At the PBEsol on HSE06 geometries level, interstitial Hf in diamond cubic Si [Fd-3m] (charge +2, spin 1, about C3v symmetry, nucleus: Si with 4 Si at 2.35 to 2.36 Å, 5.96 Å from the atom with the most spin, mean of 3 alike) (remark: the ground state is unsure) shows a local spin population from Voronoi analysis of 0.008 electrons. According to PBEsol on HSE06 geometries, Zn on Si's site in Si2N2O [Cmc21] (charge -1, spin 1/2, about C1 symmetry, nucleus: Si with 1 O at 1.62 Å and 3 N at 1.71 to 1.73 Å, 1.73 Å from the atom with the most spin, the lower in isotropic coupling's size of 2 such) has a local spin population from Voronoi analysis of 0.005 electrons. At the r²SCAN on HSE06 geometries level, the Sb(N) defect in beta-trisilicon tetranitride (charge +1, spin 1/2, on the N site with 3 Si at a mean 1.74 Å, about Cs symmetry, nucleus: Si with 3 N at 1.72 to 1.77 Å and 1 Sb at 2.41 Å, 2.41 Å from the atom with the most spin, mean of 2 alike) (remark: this charge is never the stable one) shows a local spin population from Voronoi analysis of 0.016 electrons. At the HSE06 level, an O(C)-F(i) pair in 4H-carborundum [P6_3mc] (4H polytype, charge 0, spin 1/2, on the quasi-cubic site of C, about Cs symmetry, nucleus: F with 2 Si at 1.67 to 1.98 Å, part of the defect, 1.98 Å from the atom with the most spin) shows a local spin population from Voronoi analysis of 0.021 electrons, a s contribution to the site's PAW-sphere spin magnetisation of 0.005 electrons and a p-orbital spin population in the atom's PAW sphere of 0.002 electrons. At the DD-PBE0 on HSE06 geometries level, Ga on Si's site next to N on O's site in α-quartz SiO2 [P3221] (charge +1, spin 1/2, about C1 symmetry, nucleus: Si with 4 O at 1.58 to 1.73 Å, 2.83 Å from the atom with the most spin) shows a local spin population from Voronoi analysis of 0.003 electrons. At the DD-PBE0 on HSE06 geometries level, F on O's site next to interstitial H in monoclinic ZrO2 [P21/c] (charge +1, spin 1/2, on the O site with 3 Zr at a mean 2.09 Å, about C1 symmetry, nucleus: Zr with 7 O at 2.07 to 2.31 Å, 3.31 Å from the atom with the most spin) (remark: this charge is never the stable one) shows a local spin population from Voronoi analysis of 0.056 electrons. At the r²SCAN on HSE06 geometries level, the Al(Sn) defect in tetragonal rutile tin(IV) oxide (charge +1, spin 1, about C1 symmetry, nucleus: Sn with 6 O at 2.03 to 2.23 Å, 2.23 Å from the atom with the most spin) shows a local spin population from Voronoi analysis of -0.007 electrons. At the DD-PBE0 on HSE06 geometries level, the B(Hf) defect in monoclinic hafnium(IV) oxide [P2_1/c] (charge +1, spin 1, about C1 symmetry, nucleus: Hf with 7 O at 2.03 to 2.20 Å, 4.39 Å from the atom with the most spin) (remark: a lower, rearranged state exists) shows a local spin population from Voronoi analysis of -0.013 electrons. At the DD-PBE0 on HSE06 geometries level, a Si(Ga)-Va(Ga) pair in beta-gallium sesquioxide (charge -1, spin 1/2, on the Ga site with 4 O at a mean 1.84 Å and the Ga site with 4 O at a mean 1.84 Å, about Cs symmetry, nucleus: Si with 6 O at 1.74 to 1.86 Å, part of the defect, 3.82 Å from the atom with the most spin) (remark: this charge is never the stable one) shows a local spin population from Voronoi analysis of 0.000 electrons. According to PBEsol on HSE06 geometries, the N(i) defect in ordered Hf0.5Zr0.5O2 [Pc] (polar orthorhombic phase, Hf and Zr in alternate (001) planes, charge -2, spin 1/2, about C1 symmetry, nucleus: Hf with 8 O at 2.06 to 2.34 Å, 4.07 Å from the atom with the most spin) (remark: this charge is never the stable one) has a local spin population from Voronoi analysis of 0.025 electrons. At the DD-PBE0 on HSE06 geometries level, the Va(Ga) defect in GaAs (gallium monoarsenide) (charge -2, spin 1/2, about C3v symmetry, nucleus: Ga with 4 As at 2.43 to 2.48 Å, 4.61 Å from the atom with the most spin, mean of 6 alike) (remark: sensitive to the k-mesh) shows a local spin population from Voronoi analysis of 0.000 electrons. At the r²SCAN on HSE06 geometries level, C on Al's site next to interstitial O in α-Al2O3 [R-3c] (charge 0, spin 1/2, about C1 symmetry, nucleus: O with 1 C at 1.32 Å and 2 Al at 1.93 to 1.98 Å, 3.45 Å from the atom with the most spin) (remark: this charge is never the stable one) shows a local spin population from Voronoi analysis of 0.035 electrons. According to HSE06, Si on Ga's site next to a vacancy of In in InGaZnO4 [P2/m] (Ga and Zn ordered in rows, charge -1, spin 1/2, on the In site with 6 O at a mean 2.19 Å, about C1 symmetry, nucleus: Ga with 5 O at 1.87 to 2.15 Å, 4.79 Å from the atom with the most spin) has a local spin population from Voronoi analysis of 0.000 electrons. According to PBEsol on HSE06 geometries, a vacancy of O in cubic Y2O3 [Ia-3] (charge +1, spin 1/2, about C1 symmetry, nucleus: Y with 5 O at 2.16 to 2.29 Å, 3.71 Å from the atom with the most spin) has a local spin population from Voronoi analysis of 0.123 electrons. According to r²SCAN on HSE06 geometries, a H(i)-H(i) pair in rutile (titanium(IV) oxide) (charge +1, spin 1/2, about C1 symmetry, nucleus: O with 3 Ti at 1.85 to 2.04 Å, 2.04 Å from the atom with the most spin) (remark: this charge is never the stable one) has a local spin population from Voronoi analysis of 0.010 electrons.